First-principles data

ZnLiRbO2 (P3m1) was studied in DFT-PBEsol, where its average volume per atom equals 13.4 Å3/atom.
PbLaSbO6 (P312) (at a pressure of 5 GPa) was studied in evGW0@PBEsol, where its computed bandgap equals 3.97 eV.
Li2SrGeS2Se2 (C2) (+1% isotropic strain within the (001) plane) was studied in hybrid DFT (HSE06), where its computed Eg (direct) equals 2.612 eV.
Au4LuLa3O4 (I4mm) was studied in optPBE-vdW, where its average volume per atom equals 20.2 Å3/atom.
Within DFT-PBEsol, Pt2PdGe (Fmmm) is found to have a ρ of 15.94 g/cm3, an average nearest-neighbor distance ⟨dNN⟩ of 2.553 Å, a lattice parameter a of 7.650 Å, a lattice constant b of 7.758 Å, a c-axis lattice parameter of 7.995 Å and an average of the 2 shortest interatomic distances from the Pd site of 2.501 Å.
CSi3 (Cm) was studied in DFT-PBEsol, where its average volume per atom equals 14.4 Å3/atom.
Within DFT (r2SCAN), AuRb4ICl2 (P2/m) is found to have a ⟨ε∞⟩ of 2.683 and a directionally averaged long-wavelength refractive index of 1.638.
Within DFT (r2SCAN), Hf4C2SiSn (P-6m2) is found to have a formation enthalpy of -0.87 eV per atom.
Within HSE06+D3, TeP2O6F2 (P-3) (+0.5% isotropic strain within the (0001) plane) is found to have an average volume per atom of 14.6 Å3/atom.
Nb2PdS4Se2 (C2/m) was studied in r2SCAN+D3(BJ), where its minimum optical phonon frequency ω_min at the Γ point (imaginary modes negative) equals 78.81 cm^-1.
VNb2CN2 (I4/mmm) was studied in MACE-MPA-0 (machine-learned potential) (remark: without LO-TO splitting), where its ω_max(Γ) equals 751 cm^-1.
Ga2CdTi (P4/mmm) was studied in DFT-PBEsol, where its computed bandgap equals 0.00 eV.
Within DFT-PBEsol, Ba2Sc2Ag2SeS5 (Cm) is found to have an electron effective mass m* of 0.50 mₑ.
Hg4MgSTe4 (Imm2) was studied in DFT-PBEsol (remark: without LO-TO splitting), where its ω_max(Γ) equals 313 cm^-1.
Within hybrid DFT (HSE06), SnPb2STeSe (C2) is found to have a computed bandgap of 0.53 eV.
Within DFT (r2SCAN), Mo2VZr2 (R-3m) is found to have a minimum optical phonon frequency ω_min at the Γ point (imaginary modes negative) of 145.3 cm^-1.